First-principles data

When the reaction Ti(N(CH3)2)3(Cp)* → Ti(N(CH3)2)2(Cp)* + N(CH3)2* on Si-terminated C54-TiSi2(111) precovered with 2.8 (Cp) per nm² (slab area 1.82 × 10⁻¹⁴ cm² per cell) is calculated with rev-vdW-DF2, the Ti-N distance in the transition state (breaking bond) is 3.73 Å, the magnitude of the transition state's imaginary frequency (rigid slab) is 101 cm-1, the net Bader charge on the adsorbate in the transition state is -0.39 e and the zero-point correction to the forward barrier is 0.01 eV.